{"compound": "(01-12)-oriented huntite-type YSc₃(BO₃)₄ surface", "system": "half a layer of O termination above YBO (out of YScB₂O₂), half a layer of O and O, from the bulk band edges", "method": "r²SCAN", "valence band maximum below the vacuum level [eV]": 7.01}
{"compound": "(110)-oriented ordered GaAs₀.₂₅P₀.₇₅ surface", "space_group": "P-43m", "system": "Ga₂AsP termination above Ga₂P₂, from the bulk band edges", "method": "r²SCAN", "valence band maximum below the vacuum level [eV]": 5.39}
{"compound": "(001)-oriented Al2 Mn1 S1 Se3 surface", "space_group": "P1", "system": "half a layer of Al termination above 2 Se, from the bulk band edges", "method": "r²SCAN", "valence band maximum below the vacuum level [eV]": 7.35}
{"compound": "(100)-oriented Bi14 Mo5 O36 surface", "space_group": "C2", "system": "O termination above Bi, from the bulk band edges", "method": "r²SCAN", "valence band maximum below the vacuum level [eV]": 6.40}